orthorhombic VOCl in Pmmn, no. 59, isolated sheet, thickness of 2 layers by LDA+U -> electron affinity 5.21 eV
(001)-oriented tetragonal SnGe2 surface in I4_1/amd, no. 141, d_slab = 4.5 Å, hydrogen termination by HISS (remark: doubtful: this k-mesh is coarse for a metal) -> electron affinity 2.51 eV
(100)-oriented monoclinic Ga2InAs3 surface in C2, no. 5, film thickness 18.4 Å by SG4 -> electron affinity 4.12 eV
(101)-oriented tetragonal Pb2SeTe surface in I4_1/amd, no. 141, film thickness 11.2 Å by GGA-PBEsol -> electron affinity 3.81 eV